{"compound": "Hf3Ti5N8", "space_group": "P4mm", "method": "LDA", "remark": "doubtful: it includes the strain energy of another functional's geometry", "relative energy vs. Pmmm ordering [meV atom⁻¹]": -3.322}